Calculated properties

[GLLB-SC] Sn3N4 (tin nitride) (I-43d, #220): calculated VBM–CBM gap = 0.98 eV; vs observed: Sn3N4 (γ, spinel, Fd-3m): band gap 1.55 eV
[DFT-PBE] ferberite (FeWO4) (P2/c), +2% uniaxial strain along [001]: calculated VBM–CBM gap = 0.00 eV